Calculations on a Pca2_1 ZrO₂ (111) slab in vacuum (5 cation layers) (polar direction c, strained +1.5% along both in-plane directions, no surface passivation) with r²SCAN+rVV10 (remark: not checked against measurements; the k-mesh can miss a band edge) yield an electron affinity (EA) based on the bulk conduction band edge, on the face with positive polarisation charge of 2.29 eV and a bulk-referenced electron affinity (negative polarization face) of 3.47 eV.
With r²SCAN+rVV10, we obtain for a Pca2_1 Hf₀.₅Zr₀.₅O₂ (011) slab in vacuum (8 cation layers) (polarization along the c axis, alternating Hf/Zr layers, per 37 Å² surface cell: 3 adsorbed H₂O per side, 1 H⁺ moved from the positive to the negative side) (remark: not checked against measurements; sensitive to the arrangement of H; the k-mesh can miss a band edge) an electron affinity (EA) based on the bulk conduction band edge, on the face with positive polarisation charge of 1.95 eV and a bulk-referenced electron affinity (negative polarization face) of 1.12 eV.
With HSE06 on r²SCAN+rVV10 geometries, we obtain for an unsupported (101) nanosheet comprising 3 cationic layers of t-HfO₂ (P42/nmc) (4 adsorbed H₂O per face per 45 Å² surface unit cell, indices based on a 3.6 × 3.6 × 5.2 Å unit cell) (remark: not checked against measurements; it may have no barrier to the lower form; sensitive to the arrangement of H; only metastable; the k-mesh can miss a band edge) a mean electron affinity χ of the two faces, referenced to the bulk conduction band minimum of 0.19 eV.